Calculated properties

tetragonal SrTiO₃(001) with a TiO₂ top layer, originally bare, after O-to-F substitution of 2.5 O per nm² at 2 F per replaced O, surface unit cell of 1.21 nm² | HSE06//r²SCAN+rVV10 | valence band maximum of the slab's upper half relative to vacuum -8.12 eV | local LUMO energy in the slab's upper half (vacuum level as zero) -4.58 eV
H adsorbed on clean GaAs(110), coverage 4.4 nm⁻², surface unit cell of 1.35 nm² | r²SCAN+rVV10 (remark: this method missed its lab check on level shifts) | valence band maximum of the slab's upper half relative to vacuum -5.04 eV | local LUMO energy in the slab's upper half (vacuum level as zero) -3.62 eV
H-terminated 4H-SiC(0001) (one H per top Si) with 6.1 H per nm² replaced by I, surface unit cell of 0.98 nm² | HSE06//r²SCAN+rVV10 (remark: on the hexagonally stacked one of this polytype's two terraces; r2SCAN+rVV10 missed its lab check on level shifts) | valence band maximum of the slab's upper half relative to vacuum -5.63 eV | local LUMO energy in the slab's upper half (vacuum level as zero) -3.47 eV
I adsorbed on clean InP(110), coverage 5.4 nm⁻², surface unit cell of 1.47 nm² | HSE06//r²SCAN+rVV10 (remark: a rebuilt layer, which a real surface needn't reach; r2SCAN+rVV10 missed its lab check on level shifts) | valence band maximum of the slab's upper half relative to vacuum -6.56 eV | local LUMO energy in the slab's upper half (vacuum level as zero) -4.77 eV
initially bare Si(111)-(2×2) adatom–rest-atom surface after adsorption of 0.7 HCl per nm², surface unit cell of 1.53 nm² | HSE06//r²SCAN+rVV10 (remark: a rebuilt layer, which a real surface needn't reach; r2SCAN+rVV10 missed its lab check on level shifts) | valence band maximum of the slab's upper half relative to vacuum -4.90 eV | local LUMO energy in the slab's upper half (vacuum level as zero) -4.36 eV
initially bare Ge(100), with buckled dimers (p(2×2)), after adsorbing 3.1 S per nm², 1.28 nm² cell | HSE06//r²SCAN+rVV10 (remark: a rebuilt layer, which a real surface needn't reach; r2SCAN+rVV10 missed its lab check on level shifts) | valence band maximum of the slab's upper half relative to vacuum -5.98 eV | local LUMO energy in the slab's upper half (vacuum level as zero) -5.27 eV
α-quartz SiO2(10-10) with 7.6 vicinal silanols per nm², after adsorbing 4.6 HCl per nm², 1.31 nm² cell | HSE06//r²SCAN+rVV10 | valence band maximum of the slab's upper half relative to vacuum -9.16 eV | local LUMO energy in the slab's upper half (vacuum level as zero) -1.59 eV
initially pristine α-Al₂O₃(11̄02) with HF adsorbed at 0.8 nm⁻², surface unit cell of 1.22 nm² | HSE06//r²SCAN+rVV10 | valence band maximum of the slab's upper half relative to vacuum -7.59 eV | local LUMO energy in the slab's upper half (vacuum level as zero) -1.69 eV